DFT results

Calculations on an ordered alloy with Se on 1 of 16 Si sites in Si (space group Fd-3m) (F-43m Si15Se simulation cell, zero net charge) with RPBE yield an average lattice parameter a referred to the host unit cell of 5.526 Å.